DFT results

compound, symmetry, system, method, N(E) within ~0.2 eV of E_F [states/eV per atom]
cubic Mn4WTi, #216, -, LDA, 1.622
ZnPbH6, R-3m, on the lattice of NiPbH6, r2SCAN, 0.177
monoclinic Bi5PbHg2, #8, "(010) biaxial strain, ε_∥ = +2.4%, ε_⊥ = 0", r2SCAN, 0.468
In3BAs4, R-3m, at 6 GPa, PBEsol, 0.417